Calculated properties

La₂YHf (Pmmm); r2SCAN+SOC; ΔHf 0.19 eV per atom
BaAg₂S₂ (I4₁/amd); PBEsol; computed energy gap 1.92 eV
Lu₄NbV₃Si₄ (I-42m); r2SCAN (remark: doubtful: two programs disagree under PBEsol); total magnetic moment per atom 0.21 μB per atom
AlGa₂P₂Sb (Cm); HSE06; computed energy gap 1.48 eV
NbPtGa (F-43m), +2% axial strain in the [001] direction; r2SCAN; crystal density 10.80 g/cm³; nearest-neighbor distance averaged over all atoms 2.614 Å; shortest center-to-vertex distance in the Ga coordination polyhedron 2.614 Å; maximum first-shell Ga–neighbour separation r_max 2.614 Å; mean transverse normal strain -0.735 %
Te (P3₁21), -1% axial strain in the [0001] direction; r2SCAN; strain energy 0.419 meV per atom; applied uniaxial stress (σ > 0 for tension) -0.373 GPa
K₃BAsP (Cc); r2SCAN; crystal density 2.157 g/cm³; nearest-neighbor distance averaged over all atoms 2.475 Å; lattice parameter a 9.473 Å; lattice parameter b 8.973 Å; unit-cell parameter c 9.104 Å; conventional unit-cell parameter β 111.4 °
Ti₃PtS₄Se₂Te₂ (P1), same cell size and shape as Sn₃PtS₄Se₂Te₂; r2SCAN+D3(BJ) (remark: doubtful: a control may not isolate what it is meant to, or may not be quite as described; without LO-TO splitting); ω_max(Γ) 386 cm^-1
CaMgZn₂Al (I-4m2); SOGGA; average volume per atom 20.2 A^3/atom
ZnGe4O9 (C2); HISS; computed smallest valence-to-conduction band gap at the same k-point 5.404 eV
Al₅P₂As₂Bi (R3m); PBEsol; average volume per atom 23.3 A^3/atom
BaCa3Zn2 (P4mm); HISS; average volume per atom 34.5 A^3/atom
Cu₃Si (P2/m), same cell size and shape as Pt₃Si; PBEsol; nearest-neighbor distance averaged over all atoms 2.689 Å; first-shell ⟨d⟩ at the Cu site 2.730 Å
Mo₂SnC (P-6m2); r2SCAN; crystal density 9.238 g/cm³; nearest-neighbor distance averaged over all atoms 2.373 Å; lattice parameter a 3.032 Å; unit-cell parameter c 7.283 Å; average Sn-site bond length (12 nearest neighbors) 2.967 Å
In₃Ga₂As₂Sb₃ (R3m); r2SCAN; average volume per atom 30.0 A^3/atom
Pt₂S₂SeTe (P3m1); rVV10; average volume per atom 21.7 A^3/atom
Pb₃Sn₂Se₄Te (R3m); PBEsol; bulk modulus B 52 GPa
Mg₃Zn₂O₅ (R-3m), (0001) in-plane biaxial strain of +1.6%; rigid-ion Morse (force field); average volume per atom 9.5 A^3/atom
Li₂Zn₃Al (R-3m); r2SCAN+D3(BJ); density of states N(E) averaged over approximately EF ± 0.4 eV 0.245 states/eV per atom
ZrTe₂S₆ (C2/m); HSE06+D3(BJ); average volume per atom 23.0 A^3/atom
Hg4SSe2Te (R3m); PET-OMat-S (machine-learned potential); bulk modulus B 40 GPa
Zr₂SnN (R-3m); r2SCAN; crystal density 7.489 g/cm³; nearest-neighbor distance averaged over all atoms 2.483 Å; lattice parameter a 3.309 Å; unit-cell parameter c 22.10 Å; average Zr-site bond length (3 nearest neighbors) 2.275 Å
NbGeP (P4/nmm); HISS (remark: without LO-TO splitting); ω_max(Γ) 404 cm^-1
YAgSi (P-62m); LDA; ΔHf -0.70 eV per atom